Calculated properties

Calculations on Rh replacing Sn (Rh_Sn) in rutile tin dioxide (charge +1, spin 1, about D2h symmetry, nucleus: Sn with 6 O at 2.06 to 2.08 Å, 5.87 Å from the atom with the most spin, mean of 4 alike) with HSE06 (remark: the isotropic part lacks core polarization) yield a smallest-magnitude principal value of the ¹¹⁹Sn hyperfine tensor of 3.79 MHz, an A(¹¹⁹Sn) principal value (middle in magnitude) of 4.88 MHz and a largest-magnitude principal value of the ¹¹⁹Sn hyperfine tensor of 4.89 MHz.

Calculations on the ligand transfer F* + Hacac → acac* + HF, which hands acac to a top In atom (originally bonded to 3 O and 3 F) on fluorinated (111)-oriented slab of bixbyite In₂O₃ with 3.4 × 10¹⁴ fluorine atoms per cm² (surface unit cell of 1.78 nm²) with RPBE//r²SCAN+rVV10 (remark: r2SCAN+rVV10 missed its lab check on barriers; a barrierless path may exist; no saddle was found; the barrier may be largely the molecule's release from another site; the ligand ends on another atom; the reagent may bind far more strongly at the surface's O) yield an intrinsic barrier from the adsorbed state of 0.33 eV.

Calculations on a C atom (bonded to H, O and 2 C; one of 4 alike) of intact adsorbed Ti(OiPr)4 on hydroxylated monoclinic HfO₂(-111) surface (2.3 terminal OH/nm², 2.3 bridging OH/nm²) (coverage = 0.57/nm2) with r²SCAN ΔSCF on r²SCAN+rVV10 geometries (remark: not checked against measurements) yield a core-level C 1s binding-energy shift (relative to C bonded to H, O and 2 C in gaseous Ti(OiPr)4) of -0.55 eV, an initial-state part of the C 1s shift (relative to C bonded to H, O and 2 C in gaseous Ti(OiPr)4) of 0.46 eV and a final-state (screening) part of the C 1s shift (relative to C bonded to H, O and 2 C in gaseous Ti(OiPr)4) of -1.01 eV.

With PBEsol on rescaled r²SCAN geometries, we obtain for a substrate-free layer, 2.9 nm thick, parallel to the (100) plane of purple plague (AuAl₂) (Fm-3m, cubic) (thickness 19 atomic layers, two Al-terminated surfaces, T = 300 K, I ∥ [001]) (remark: not checked against measurements) a conductance per unit width in the ballistic limit (Fermi energy shifted by -0.2 eV) of 28.1 G₀/nm, a conductance per unit width in the ballistic limit (Fermi energy shifted by -0.1 eV) of 27.9 G₀/nm, a conductance per unit width in the ballistic limit (Fermi energy shifted by +0.1 eV) of 28.4 G₀/nm and a conductance per unit width in the ballistic limit (Fermi energy shifted by +0.2 eV) of 25.6 G₀/nm.

With r²SCAN+rVV10//rev-vdW-DF2, we obtain for SiHI₂ on the Si-terminated PtSi(011) surface (axes b < a < c) with a precoverage of 6.3 I per nm² (1.58 nm² surface supercell) (remark: the same calculation in rev-vdW-DF2 missed its lab check on clean surfaces) an E_f [HI(g)/SiH₄(g)/H₂(g) reference] of -1.20 eV and a shift in adsorption energy vs. the clean surface (positive if weaker) of 1.66 eV.

Calculations on a Ga atom (with a share of the trapped electrons; neighbours O at 1.95, 1.97, 1.99 and 2.04 Å; nearest metal Ga at 2.44 Å; 2.59 Å from the defect) at interstitial H (charge -1; as a hydroxyl; nearest metals Ga at 2.4 Å, Ga at 2.6 Å, Ga at 3.0 Å, Ga at 3.4 Å and Ga at 3.4 Å) in amorphous Ga2O3 with r2SCAN (remark: not checked against measurements; a learned potential made the glass; metals trap two of the electrons; includes a lasting rearrangement of the glass; without the cell's charged background, about 0.2 eV higher per unit of positive charge; with the core hole its sign may differ) yield an initial-state contribution to the Ga 1s binding energy shift from the average over Ga atoms in the defect-free film of 0.04 eV and a change in the atom's initial-state Ga 1s binding energy on introducing the defect of -0.33 eV.

Calculations on polar orthorhombic (Pca21) Hf0.25Zr0.75O2 with Al on 6.25% of the cation sites and compensating vacancies on 1.56% of the O sites (stress-free, one quasi-random Zr23Hf7Al2O63 cell, single domain, axis 1 the long one and 3 along the polarization as counted from fluorite) with PBEsol (remark: not checked against measurements) yield a piezoelectric tensor component d31 of -4.5 pm/V, a piezoelectric tensor component d32 of -3.3 pm/V, a piezoelectric tensor component d15 of -6.9 pm/V and a piezoelectric tensor component d24 of 17.2 pm/V.

Calculations on an In atom (bonded to 5 O; 3.67 Å from the defect) at an O vacancy (charge +2; the missing O was bonded to 1 In, 1 Ga and 1 Zn; nearest metals Ga at 1.8 Å, Zn at 2.1 Å, In at 2.4 Å, Zn at 3.3 Å and In at 3.4 Å) in amorphous In-Ga-Zn oxide (In:Ga:Zn = 5:1:3) with HSE06 on r²SCAN geometries (remark: such values missed their lab check, which had only other elements; a learned potential made the glass) yield a QCC C_Q for In-115 of -241 MHz.